First-principles data

compound; space group; case; method; remark; result
the aqueous cleavage of the Si-Si bond of Si(OH)3-SiH2CH3 (a cluster model of carbon-doped silicon) by HF2⁻; -; 3 further explicit waters, etchant at 1 mol/L, an alternative to the lowest path found, associative path; ωB97M-V/SMD//B3LYP-D4; this method missed its lab check; Gibbs energy barrier at 25 °C (largest rise from the reactants or any minimum reached first) 85.6 kJ/mol
β-Ga2O3; C2/m; Ca on Ga's site next to Sn on Ga's site, in its lowest form at each charge; hybrid DFT (HSE06); not checked against measurements; "lowest principal value of the elastic dipole (positive if it expands the crystal) (charge 0) 18.4 eV; middle principal value of the elastic dipole (positive if it expands the crystal) (charge 0) 20.0 eV; highest principal value of the elastic dipole (positive if it expands the crystal) (charge 0) 23.7 eV"